{"formula": "ordered K0.5Na0.5LiMgSiS4", "sg": "No. 29", "xc": "r²SCAN+rVV10", "density [g/cm³]": 2.12, "cohesive energy [eV/atom]": 4.03}
{"formula": "Ca2(O2)F2", "sg": "No. 12", "xc": "r²SCAN+rVV10", "bulk modulus [GPa]": 86}
{"formula": "TiBeB", "sg": "P63/mmc", "case": "(10-13) surface", "xc": "DFT (r2SCAN)", "work function [eV]": 3.94}
{"formula": "CsGaOF2", "sg": "No. 57", "xc": "hybrid DFT (HSE06)", "calculated band gap [eV]": 5.49}